Simulation summary

formula  space group  theory  remark  formation energy [eV per atom]
Bi4SnTe4  C2/m  r2SCAN meta-GGA  -  -0.1
Ti₃MoSi₄C₈  R3m, no. 160  r2SCAN meta-GGA  -  -0.1
CoCu3Sn4  P4/mmm  r2SCAN meta-GGA  -  0.3
Zr₂Co₂Sn  P4/mbm, no. 127  MACE-MPA-0 (machine-learned potential)  -  -0.4
ordered ZnS₀.₅Te₀.₅  R3m, no. 160  SG4  doubtful: it includes the strain energy of another functional's geometry  -0.5
In₄SnC₂Se  P6̄m2, no. 187  DFT (PBEsol)  -  0.5
HfLi4Zn  F-43m  RPA@r2SCAN  doubtful: it includes the strain energy of another functional's geometry  0.2
CaLu3Se4  Cmmm  r2SCAN meta-GGA  -  -1.9
Ti₃Ga₂  P4/mbm, no. 127  DFT-LDA  -  -0.5
SrRhCoSnSi  Imm2  r2SCAN meta-GGA  -  -0.5
Hf₂TaGe₂  P4/mbm, no. 127  optB88-vdW  doubtful: it includes the strain energy of another functional's geometry  -0.6
Nb₃Mo₁₃  Amm2, no. 38  mBEEF  doubtful: it includes the strain energy of another functional's geometry  -0.1
Cd₂Zn₂Se₃Te  P3m1, no. 156  WC  doubtful: it includes the strain energy of another functional's geometry  -0.5
Cs2MgSnP2  P-4m2  r2SCAN meta-GGA  -  -0.4
Li₃CuCl₆  R3, no. 146  HSE06 hybrid DFT  -  -1.2
NaLiHgTe₂  I4̄m2, no. 119  AM05  -  -0.6